Computed values

r2SCAN+D4 predicts that the (310) MoO$_{2}$I$_{2}$ surface (No. 15) has a surface energy of 0.20 J/m².
r2SCAN predicts that the (11-20) surface of Zr3Mn3GaSn4 (P63/mmc) has a surface energy of 1.27 J/m².